Simulation summary

Hg on Ga's site in zinc-blende GaP (F-43m) (net spin 1 μB at charge 0 and 0 μB at charge -1) was studied in DD-r2SCAN (remark: depends on the cell's size), where its mass-weighted displacement ΔQ between the charge states (0/-1) equals 1.06 amu^½ Å and its largest displacement of an atom between the charge states (0/-1) equals 0.04 Å. Within HSE06 hybrid DFT, interstitial O near the interface of amorphous ZrO2 on amorphous Al2O3 (1.2 Å into the amorphous Al2O3 from interface 2, bonded to 1 Al + 1 O + 1 Zr at charge 0, bonded to 2 Al + 1 Zr at charge -2) (remark: one site in one model; a metastable level; this method missed its lab check; includes rebonding) is found to have a mass-weighted displacement ΔQ between the charge states (0/-1) of 8.8 amu^½ Å. A Co dopant on a Si site in zinc-blende SiC (net spin 3 μB at charge 0 and 4 μB at charge -1, in a metastable form at charge 0) was studied in HSE06 hybrid DFT (remark: the spin is unsure), where its mass-weighted displacement ΔQ between the charge states (0/-1) equals 0.78 amu^½ Å and its largest displacement of an atom between the charge states (0/-1) equals 0.06 Å. Se on O's site in β-Ga2O3 (C2/m) (on the O site with 4 Ga neighbours at a mean 2.01 Å, net spin 0 μB at charge +6 and 1 μB at charge +5) was studied in HISS (remark: it has rearranged away from the named sites; one charge is never the lowest (negative U); an unsure charge correction), where its mass-weighted displacement ΔQ between the charge states (+6/+5) equals 3.90 amu^½ Å and its largest displacement of an atom between the charge states (+6/+5) equals 0.34 Å.